Simulation summary

DD-r2SCAN run on HfZrO4 (Pc), W on Hf's site, net spin 1 μB at charge -5 and 0 μB at charge -6 (remark: one charge is never the lowest (negative U); the same atoms are lower as another defect; a lower electronic state was found; an unsure charge correction; such values missed their lab check) finished: vertical photoionization energy (electron release from charge -6) = 1.41 eV
DD-r2SCAN run on monoclinic HfO2 (P21/c), interstitial B, net spin 0 μB at charge +1 and 1 μB at charge 0 (remark: one charge is never the lowest (negative U); such values missed their lab check) finished: vertical photoionization energy (electron release from charge 0) = 2.67 eV